First-principles data

1. ScAu$_{2}$Al$_{2}$ intermetallic (I4/mmm, No. 139): DFT-r2SCAN CIE L* 79, CIELAB a* -1, b* -2, C*$_{ab}$ 2